Computed values

| Formula | Space group | Case | Method | Remark | Result |
|---|---|---|---|---|---|
| wurtzite-type Ga0.67Sc0.33N(0001) capacitor with Zr-terminated ZrN(111) electrodes at zero bias | - | 8 cation planes thick, ordered alloy with zigzag chains of the rarer cation, rock-salt ZrN strained to fit the film, single domain, at the interface that the polarization points away from | r2SCAN+rVV10 | not checked against measurements; an interface reacted | vertical distance between the outermost film cations and the electrode's surface plane 2.38 Å; rumpling of the electrode's first atomic plane 0.01 Å; QTAIM charge per unit area on the closer half of the electrode 7.38 e/nm²; avg. Bader charge, outermost film N -1.80 e; maximum vertical offset Δz of the film's N from its outermost cations (positive toward the electrode) 0.78 Å |
| Ru(chd)(CO)3 adsorbed on Ru(10-15) precovered with 1.2 chd per nm² | - | 1.69 nm² cell, chd: 1,3-cyclohexadiene | optB88-vdW//rev-vdW-DF2 | the same calculation in rev-vdW-DF2 missed its lab check on clean surfaces; an adsorbed state may be short-lived | adsorption energy (negative values indicate binding) -3.73 eV |
| gallium-doped Hf0.5Zr0.5O2 in the polar Pca2_1 phase, Ga on 12.5% of cation sites with compensating V_O on 3.12% of O sites | - | epitaxial constraint: polar phase (001), biaxial strain +2%, orientation of lowest energy for this phase, 1 SQS, Hf14Zr14Ga4O62 | LDA | not checked against measurements | smallest of the three pseudocubic lattice parameters 4.918 Å; intermediate edge length of the pseudocubic cell 5.074 Å; longest pseudocubic lattice parameter 5.296 Å |
| monolayer H-terminated Si(111) (one H per top Si atom) after uptake of a further 3.5 H atoms per nm² | - | removal of one surface atom as SiH4(g), 1.15 nm² supercell | r2SCAN+rVV10 | not checked against measurements; a rebuilt layer, which a real surface needn't reach; an upper bound | lowest-energy removal cost among the sites examined, any ligands taken off the surface 2.06 eV |
| In-Ga-Zn oxide (amorphous, 4:1:1 metal atomic ratio) | - | O atom (bonded to 3 In; 3.66 Å from the defect) at an O vacancy (charge +2; the missing O was bonded to 4 In; nearest metals In at 2.0 Å, In at 2.3 Å, In at 2.5 Å, In at 2.6 Å and In at 3.1 Å) | r²SCAN | such values missed their lab check; a learned potential made the glass; includes a lasting rearrangement of the glass | NQCC C_Q for ¹⁷O 2.57 MHz; asymmetry parameter η of the electric field gradient tensor 0.67 |
| HfZrO4 | P21 | Ca on Hf's site, an ordered alloy | HSE06 | the host's gap may be too narrow | trap level E_t − E_v (0/-2) 1.12 eV; trap depth E_c − E_t (0/-2) 4.61 eV |
| bond-breaking step that turns adsorbed Hf(NH3)I into adsorbed Hf(NH2)I plus hydrogen adatom on Hf/N-terminated HfN(100) | - | - | harmonic transition-state theory on rev-vdW-DF2 | this method missed its lab check on barriers; the barrier may be too low, as DFT didn't follow the whole path | log10 of the forward rate coefficient in s⁻¹ at 200 °C 9.7; log10 of the forward rate coefficient in s⁻¹ at 300 °C 10.1; log10 of the forward rate coefficient in s⁻¹ at 400 °C 10.4; log10 of the reverse reaction rate per site in s⁻¹ at unit coverages and 300 °C -5.3 |
| GaN (gallium mononitride) | - | Nb substitutional on Ga, charge 0, spin 1, about C3v symmetry, nucleus: N with 3 Ga at 1.93 Å and 1 Nb at 2.16 Å, 2.16 Å from the atom with the most spin | HSE06 | - | smallest-magnitude principal value of the ¹⁴N hyperfine tensor -2.53 MHz; ¹⁴N principal hyperfine coupling constant (middle by magnitude) -2.53 MHz; A(¹⁴N) principal value (largest in magnitude) -4.62 MHz; core-polarization correction to the ¹⁴N Fermi-contact hyperfine coupling -0.29 MHz |
| lone Hf adatom on stepped Rh(111) at the B step (triangular microfacet) | - | - | transition-state theory on RPBE with PBEsol's prefactor | the same calculation in r2SCAN+rVV10 missed its lab check on barriers | per-path rate constant for interlayer hopping down the step at 25 °C 1.4e-05 s⁻¹; per-path rate constant for interlayer hopping down the step at 100 °C 0.038 s⁻¹; per-path rate constant for interlayer hopping down the step at 250 °C 310 s⁻¹; per-path rate constant for interlayer hopping down the step at 400 °C 47000 s⁻¹ |
| the aqueous oxidation of the Si-H bond of SiH(NH2)2-H (a cluster model of hydrogen-rich nitride or polysilazane) by HO2⁻ | - | 3 further explicit waters, etchant at 1 mol/L, an alternative to the lowest path found, multistep oxidation | DLPNO-CCSD(T)/CBS//B3LYP-D4 plus ωB97M-V/SMD solvation | this method missed its lab check | free energy of activation ΔG_act (25 °C, max. rise from reactants or any prior minimum) 50.6 kJ mol⁻¹ |
| the reaction Mo(N(CH3)2)* → Mo* + N(CH3)2* on Mo/Si-terminated tetragonal MoSi2(110) | - | - | rev-vdW-DF2 | - | molybdenum-nitrogen distance in the activated complex (bond being broken) 3.25 Å; ν_imag of the transition state (magnitude, slab frozen) 48 cm-1; net adsorbate charge at the transition state from Bader analysis -0.46 e; zero-point energy contribution to the forward activation barrier -0.02 eV |
| sapphire (aluminum(III) oxide) | - | Au substitutional on Al, charge +1, spin 1/2, about C1 symmetry, nucleus: O with 3 Al at 1.86 to 2.00 Å and 1 Au at 1.97 Å, 1.97 Å from the atom with the most spin | HSE06 | - | ¹⁷O HFC principal value A_ii (lowest in magnitude) -5.50 MHz; intermediate-magnitude principal value of the ¹⁷O hyperfine tensor -5.58 MHz; ¹⁷O HFC principal value A_ii (greatest in magnitude) -20.2 MHz; core-polarization contribution to the ¹⁷O isotropic hyperfine coupling constant 3.38 MHz |
| a-In-Si-Zn-O (In:Si:Zn = 3:1:2) containing an H_i defect | - | N = 145 atoms, sample 2 | r2SCAN + transition-state theory | a learned potential made the glass; the activation energy is too high, to judge by measurements on In-Ga-Zn oxides | log D (base 10, D in cm²/s) for the +1 charge state at 100 °C -18.2; log D (base 10, D in cm²/s) for the +1 charge state at 200 °C -14.7; log D (base 10, D in cm²/s) for the +1 charge state at 300 °C -12.5; log D (base 10, D in cm²/s) for the +1 charge state at 400 °C -11.0 |
| 4H-carborundum | - | defect pair of a Ti substitutional on Si and an O interstitial, 4H polytype, charge -2, on the Si site with 4 C at 1.88 to 1.89 Å, atom: Ti with 1 O at 1.90 Å and 4 C at 2.06 to 2.11 Å, part of the defect | r²SCAN | - | net Bader charge on Ti in the ground state 1.83 e |
| bare β-Si3N4(10-10) | - | C atom (in a molecule with no bond to the surface; bonded to 3 H and Ga; C-Ga 1.88 Å) of intact adsorbed GaMe3, coverage 0.76 per nm² | r2SCAN ΔSCF on r2SCAN+rVV10 geometries | not checked against measurements; partly dissociated, with a bond stretched by over 18%; at best metastable, as a reacted form is lower | ΔE_IS(C 1s) vs. C bonded to 3 H and Ga in gaseous GaMe3 2.42 eV |
| adsorbate-free Ge(100) with buckled Ge-Ge dimers in a p(2×2) arrangement | - | Si atom (bonded to N and 3 C; one of 2 alike) of intact adsorbed SiMe3(NHSiMe3), θ = 0.78 nm⁻² | PBEsol ΔSCF on r2SCAN+rVV10 geometries | its lab check passed, but had no case like this | binding energy E_b of the silicon 2p3/2 level with respect to the vacuum level of the surface without adsorbates (calibrated to one measured line) 106.02 eV |
| C-type yttrium sesquioxide | - | defect pair of a N substitutional on O and an Y vacancy, charge +2, C1 symmetry, local vibrational mode: the highest of 3 | RPBE at r2SCAN's lattice | its lab check passed, but had no case like this | mode frequency (harmonic) 1267 cm-1 |
| the aqueous cleavage of the B-O bond of B(OH)F-OSi(OH)3 (a cluster model of borosilicate glass) by OH⁻ with N(CH3)4⁺ | - | 3 further explicit waters, etchant at 1 mol/L, its parts already together, an alternative to the lowest path found, associative path | ωB97M-V/SMD//B3LYP-D4 | this method missed its lab check | free energy of activation ΔG_act (25 °C, max. rise from reactants or any prior minimum) 68.8 kJ mol⁻¹ |
| ordered Ga0.75Al0.25P | P-43m | W substitutional on Al, alloy with ordered site occupancies, growth conditions best suited to forming the defect, μ_W − μ_W(elemental) = 0 eV, μ_Al − μ_Al(elemental) = -0.65 eV | r2SCAN with HSE06 band edges | not checked against measurements | energy of formation for net charge +3 with the electron chemical potential at the VBM 2.19 eV; energy of formation for net charge +2 with the electron chemical potential at the VBM 1.78 eV; energy of formation for net charge +1 with the electron chemical potential at the VBM 1.71 eV; energy of formation for net charge 0 with the electron chemical potential at the VBM 2.89 eV; energy of formation for net charge -1 with the electron chemical potential at the VBM 4.50 eV; energy of formation for net charge -2 with the electron chemical potential at the VBM 7.09 eV |
| a 4-atom Fe cluster on bare MgO(100) | - | lowest form found, unreacted with the surface | PBEsol | the same calculation in r2SCAN+rVV10 missed its lab check; a larger cell may hold a lower, longer shape | cluster binding energy per atom vs. separated adatoms on the surface (positive = bound) 1.58 eV; reaction energy for cluster(N) → cluster(N−1) + isolated adatom, all adsorbed 2.57 eV; formation energy per atom relative to the bulk metal 2.40 eV; binding energy per atom relative to free atoms (positive = bound) 3.25 eV; reaction energy for dissociation into adsorbed fragments of 2 and 2 atoms 2.74 eV |
| YAG (Y3Al5O12) | Ia-3d | interstitial Ar | DD-RSH-CAM | the carriers may be the host's own; a lower state may be missing; the guest may have taken a host atom's site; the host's gap may be too wide; this method missed its lab check | trap level E_t − E_v (+2/0) 3.93 eV; trap depth E_c − E_t (+2/0) 4.15 eV |
| polar orthorhombic (Pca21) Hf0.5Zr0.5O2 with Er on 6.25% of the cation sites and compensating vacancies on 1.56% of the O sites | - | (111) film at -2% biaxial strain, one quasi-random Hf15Zr15Er2O63 cell, uniform polarization reversal with the polar and spacer layers swapping roles | r²SCAN | not checked against measurements | polarisation switching barrier 43.6 meV per formula unit; end-point energy difference of the switching path (final minus initial) at fixed dopant arrangement 18.4 meV per formula unit; spontaneous polarization P_s (half the switched charge along c) 51.1 μC cm⁻² |
| cleavage of RuCl4* into RuCl3* and Cl* on CsCl-structured RuSi(110) with Ru/Si termination and 14.4 preadsorbed Si per nm² | - | supercell area of 0.97 nm² | harmonic transition-state theory on RPBE//rev-vdW-DF2 | no saddle was found on the path; further bonds break past the saddle | log10 of the forward rate coefficient in s⁻¹ at 200 °C -13.6; log10 of the forward rate coefficient in s⁻¹ at 300 °C -8.6; log10 of the forward rate coefficient in s⁻¹ at 400 °C -5.0; base-10 logarithm of the reactive sticking coefficient at 300 °C -5.2 |
| amorphous Ga-Zn oxide (Ga:Zn = 5:1) | - | Zn atom (bonded to 4 O at 1.93 to 2.03 Å), defect-free, quenched sample 7 | LAK on r2SCAN geometries | such values missed their lab check; a learned potential made the glass | ⁶⁷Zn quadrupolar coupling constant C_Q 13.1 MHz |